tetragonal BeGeAs2 [I-42d] by HSE06 with spin-orbit coupling where it matters, over all directions => mean electron effective mass 0.37 m_e
tetragonal Ag2BeGeS4 [I-4] by r2SCAN meta-GGA => formation energy -0.5 eV/atom